Simulation summary

GGA-PBEsol predicts that tetragonal AuNiSi2Zr in No. 119 has a C33 of 280.3 GPa, a C44 of 67.92 GPa, a Hill-averaged Poisson ratio of 0.332, a longitudinal wave velocity of the polycrystalline aggregate of 5.388 km s⁻¹, a polycrystalline shear wave velocity of 2.701 km s⁻¹ and a Debye temperature Θ_D from the average sound velocity of 365.4 K.
r2SCAN+D3(BJ) predicts that triclinic C10H16O5 in No. 1 (at a pressure of 2 GPa) (remark: doubtful: the cell isn't fully relaxed) has a computed smallest direct gap of 6.347 eV.
r²SCAN gives tetragonal ordered Sr0.5Ca0.5Te2 in No. 125 an atomic volume of 33 Å3/atom.
r2SCAN+rVV10 gives quaternary Heusler CoCrFeGe an atomic volume of 11 Å3/atom.